DFT results

According to optPBE-vdW, BeHg4Te5 in #82 (biaxially strained by +2.4% in the (001) plane) has a calculated band gap of 0.0 eV.
According to OFR2, Sc3VRu4 in #166 has a density of states within about 0.2 eV of the Fermi level of 0.588 states/eV per atom.